First-principles data

| Formula | Space group | Case | Theory | Remark | Result |
|---|---|---|---|---|---|
| interstitial C defect in the near-interface region of a SiO$_2$/4H-SiC(11$\bar{2}$0) stack | - | 0.7 Å deep in the 4H-SiC at interface 2, +2 charge state bonded to 1 C + 3 Si, -2 charge state bonded to 1 C + 3 Si | TASK | one site in one model; includes a wider rearrangement of the stack; the defect moves or rebonds away from this site; its depth differs with its charge; the same calculation in HSE06 missed its lab check | E$_t$ − E$_v$ (+1/0), 4H-SiC 1.28 eV |
| Ru | P63/mmc | adsorbed atomic I on the (0001) surface, unreconstructed, with the A step (close-packed, with a square microfacet), on the vicinal (01-19) surface with terraces 10.5 Å wide on average, between A and B steps in turn, one I per 8.1 Å of step, with I at the step, bonded to 2 Ru of the step's edge | DFT (PBEsol) | not checked against measurements; on a coarse k-mesh; may be a saddle | relative energy ΔE with respect to the preferred site at the step 0.21 eV |
| amorphous In-Ga-Zn-O (In:Ga:Zn = 2:1:2) | - | Ga atom (bonded to 5 O; 3.79 Å from the defect) at an O vacancy with one H 2.3 Å away (charge -1; as H on metal; the missing O was bonded to 2 In and 1 Zn; the metals nearest to the vacant site are In at 1.6 Å, In at 1.8 Å, Zn at 2.3 Å, Zn at 2.8 Å and Zn at 3.3 Å) | r2SCAN meta-GGA | not checked against measurements; a learned potential made the glass; metals trap two of the electrons, and in HSE06 such forms are almost never as stable as charge +1; without the cell's charged background, about 0.2 eV higher per unit of positive charge; with the core hole its sign may differ | initial-state Ga 1s core-level binding energy shift relative to the Ga average in the defect-free film 0.06 eV; ΔE$_B$(Ga 1s, initial state) with respect to the same site in the defect-free cell -0.08 eV |
| a bilayer of ZrSSe (S-Zr-Se from the bottom) on PtSe2 in AbC BcA stacking | - | sites lettered from the bottom, anions in capitals, strained to a common lattice | rev-vdW-DF2 | not checked against measurements | E$_{VBM}$ − E$_{vac}$ (top side) -5.957 eV; CBM vs. vacuum (top surface) -5.383 eV |
| monoclinic ZrO2 | P21/c | Ir on Zr's site, net spin 1 μB at charge 0 and 0 μB at charge -1 | DD-r2SCAN | - | configuration-coordinate difference ΔQ between the q = 0 and q = -1 equilibrium geometries 1.51 amu^½ Å; largest shift in atomic position between the relaxed 0 and -1 charge states 0.10 Å |
| uncoated MgO(100) substrate | - | ordered monolayer of the carboxylic acid C7H6O2 (R-COOH → RCOO* + H*, R = phenyl, H* on a surface anion), molecular coverage 3.25 nm⁻², 2 per periodic cell | r2SCAN+rVV10 on rev-vdW-DF2 geometries | not checked against measurements | energy of reaction per attached molecule starting from the unfunctionalised substrate and the gas (negative if downhill) -1.95 eV |
| cubic Co (cobalt) | No. 225 | In solute atom at the (111) surface, In substituting for an edge Co atom of the close-packed B-type step (triangular microfacet) on unreconstructed vicinal (332), terrace width 11.3 Å, one In per 7.3 Å of step | RPBE on rescaled PBEsol geometries | - | local magnetic moment on In 0.1 μB |
| densified SiO$_2$ glass | - | reaction Si-O + HCl → Si-Cl + H-O of one molecule with one Si-O bond, product of attack on a representative 1.62 Å Si–O bond, attacked Si initially coordinated by 4 O, leaving O by 2 Si at 137° to that bond | r2SCAN+rVV10 | the glass is a bond-switching model | atoms-in-molecules (AIM) charge on the Si undergoing attack 3.20 e; leaving O Bader charge -1.46 e; atoms-in-molecules (AIM) net charge of the molecule's chlorine -0.74 e; partial charge (Bader) on the transferred H 0.65 e |